| formula | system | method | remark | Hf 4f7/2 BE (vs. E_vac of the adsorbate-free surface, one-point calibration to experiment) [eV] |
|---|---|---|---|---|
| amorphous HfO₂ with 6.7 OH groups/nm² | surface Hf atom (bonded to 6 O, and to Cl of the adsorbate; 1.4 Å below the adsorbate-free surface's top heavy atom) beside intact adsorbed TaCl5, surface coverage 0.84 nm⁻² | HSE06 ΔSCF on r2SCAN+rVV10 geometries | its lab check passed, but had no case like this; one small patch, and a learned potential made the glass; its calibration, in a metal, may not carry over; a bond of the surface opens; less sure for a transition metal in a compound | 21.31 |